DFT results

the reactant complex of the gas-phase oxidative addition Rh(hfac)(CO) + NH3 → RhH(hfac)(NH2)(CO), singlet; hfac: hexafluoroacetylacetonate | ωB97M-V//ωB97X-D3(BJ) (remark: not checked against measurements) | enthalpy at 298 K relative to the separated reactants: -172.0 kJ/mol
the reactant complex of the gas-phase protolysis Al(N(CH3)2)3 + CH3OH → Al(N(CH3)2)2(CH3O) + HN(CH3)2, singlet | ωB97M-V//ωB97X-D3(BJ) (remark: not checked against measurements) | enthalpy at 298 K relative to the separated reactants: -69.6 kJ/mol